A Nb substitutional on Sc in tetragonal Rh2ZrSc (space group P4/mmm, no. 123) (1/8 substitution) was studied in r2SCAN+SOC, where its substitutional energy equals 1.77 eV.
Within HSE06, a Co substitutional on Mn in tetragonal Mn2B (space group I4/mcm, no. 140) (1/16 substitution) (remark: doubtful: it includes the strain energy of another functional's geometry) is found to have a substitutional energy of -11.36 eV.
C substituting for N (next to 6 Ti) in HfTi2N3 (space group P4/nmm) (1 in 24) was studied in OFR2 (remark: doubtful: it includes the strain energy of another functional's geometry), where its substitutional energy equals 1.55 eV.
Pb substituting for In (site 2 of 2) in Zn3In2Se6 (space group R3) (1 in 6) was studied in SevenNet-0 (machine-learned potential), where its substitutional energy equals 0.86 eV.
A S substitutional on As (next to 4 Ga) in orthorhombic Ga2InP2As (space group Pmm2, no. 25) (1/4 substitution) was studied in MACE-MPA-0 (machine-learned potential), where its substitutional energy equals -0.23 eV.
Within r²SCAN, a S substitutional on Se (next to 1 Se) in monoclinic LaSe2 (space group P2_1/c, no. 14) (1/16 substitution) is found to have a substitutional energy of -0.08 eV.
A Sc substitutional on Zr in tetragonal AlPd9Zr2 (space group P4/mmm, no. 123) (1/4 substitution) was studied in PBEsol, where its substitutional energy equals 0.06 eV.
Within r²SCAN, a Hf substitutional on Zr in hexagonal Al6ZrSc2 (space group P6/mmm, no. 191) (1/6 substitution) is found to have a substitutional energy of 0.32 eV.
Within r²SCAN, a Pd substitutional on Hf in AlB2-type HfB2 (1/8 substitution) is found to have a substitutional energy of 4.95 eV.
Within PBEsol, Y substituting for La in LaScGeO5 (space group C2/c) (1 in 4) is found to have a substitutional energy of 0.20 eV.
A P substitutional on S in tetragonal Zn3CdS2Se2 (space group P-4m2, no. 115) (1/8 substitution) was studied in LDA (remark: doubtful: it includes the strain energy of another functional's geometry), where its substitutional energy equals 2.26 eV.
Within PET-OMAD-S (machine-learned potential), an Ag substitutional on Zn (site 1 of 2) in hexagonal Zn3La4Si5 (space group P-6m2, no. 187) (1/9 substitution) is found to have a substitutional energy of 0.14 eV.
Within r²SCAN, a Pd substitutional on Au (14-fold site) in rhombohedral In2Au4ScLa (space group R-3m, no. 166) (1/16 substitution) is found to have a substitutional energy of -0.30 eV.
Within r2SCAN-L, an As substitutional on vanadium (12-fold site) in tetragonal V3B2 (space group P4/mbm, no. 127) (1/18 substitution) (remark: doubtful: it includes the strain energy of another functional's geometry) is found to have a substitutional energy of 2.05 eV.
A Ge substitutional on Sb in hexagonal CuSc4C2Sb (space group P-6m2, no. 187) (1/4 substitution) was studied in r2SCAN+rVV10 (remark: doubtful: the cells may differ in a second way, such as a distortion that only some of them made, so their differences needn't come from the stated change), where its substitutional energy equals 0.28 eV.
Within r2SCAN+SOC, a Hg substitutional on In in trigonal InPdHf (space group P31m, no. 157) (1/9 substitution) (remark: doubtful: it includes the strain energy of another functional's geometry) is found to have a substitutional energy of 0.25 eV.
Within LDA, Ga substituting for Si (site 4 of 7) in SnGe2Si7 (space group Imm2) (1 in 35) (remark: doubtful: it includes the strain energy of another functional's geometry) is found to have a substitutional energy of 0.30 eV.
Within MACE-MPA-0 (machine-learned potential), Te substituting for Se (site 1 of 7) in a sheet of In2Ga6Se7S (1 in 14) is found to have a substitutional energy of 0.46 eV.
Within rev-vdW-DF2, an Au substitutional on Pt in hexagonal Pt2Si3 (space group P6_3/mmc, no. 194) (1/16 substitution) (remark: doubtful: it includes the strain energy of another functional's geometry) is found to have a substitutional energy of 1.65 eV.
A Ca substitutional on Ba in cubic perovskite ZrBaO3 (1/7 substitution) was studied in revTPSS (remark: doubtful: it includes the strain energy of another functional's geometry), where its substitutional energy equals 0.85 eV.
Within r²SCAN, an Ag substitutional on Cu in hexagonal Cu2Hf (space group P6/mmm, no. 191) (1/24 substitution) is found to have a substitutional energy of 0.53 eV.
An Au substitutional on Pd (site 2 of 2) in orthorhombic AlPd2 (space group Pnma, no. 62) (1/16 substitution) was studied in SCAN (remark: doubtful: it includes the strain energy of another functional's geometry), where its substitutional energy equals 0.41 eV.
An Al substitutional on Zn in cubic ZnNiAs (space group F-43m, no. 216) (1/8 substitution) was studied in r²SCAN, where its substitutional energy equals -0.80 eV.
A Cu substitutional on Cr in cubic Laves phase Cr2Nb (1/16 substitution) was studied in r²SCAN, where its substitutional energy equals 0.37 eV.
Within PBEsol, Br substituting for Se in a sheet of Sn2Te2Se (1 in 7) is found to have a substitutional energy of -0.34 eV.
Fe substituting for Ni in NiWO4 (space group P2/c) (1 in 4) was studied in PBEsol (remark: doubtful), where its substitutional energy equals -0.69 eV.
A substitutional Y dopant (14-fold site) in cubic W (space group Pm-3n, no. 223) (1/32 substitution) was studied in PET-OMat-S (machine-learned potential), where its substitutional energy equals 2.39 eV.
Mo substituting for Ge in ZnGeO3 (space group Pnma) (1 in 8) was studied in PBEsol, where its substitutional energy equals 0.26 eV.
A Fe substitutional on Si in CdI2-type SiS2 (1/9 substitution) was studied in PET-OMat-S+D3(BJ) (machine-learned potential), where its substitutional energy equals 0.84 eV.
Within r²SCAN, a Ta substitutional on Pt in L12 Pt3V (1/24 substitution) is found to have a substitutional energy of -0.43 eV.
Within vdW-DF-cx, an Au substitutional on Hf (4-fold site) in tetragonal Hf3Si2 (space group P4/mbm, no. 127) (1/24 substitution) (remark: doubtful: it includes the strain energy of another functional's geometry) is found to have a substitutional energy of 0.82 eV.
Within r²SCAN, Li substituting for Ag in AgInGa2 (space group P4/mmm) (1 in 8) (remark: doubtful) is found to have a substitutional energy of -0.65 eV.